DFT results

- Al3Cu3MoNb (space group Pm): GGA-PBE lattice constant a 7.688 Å, lattice constant b 3.866 Å, lattice constant c 7.831 Å, density 6.570 g/cm³, mean distance to the nearest neighbour 2.645 Å, β of the conventional cell 90.38 °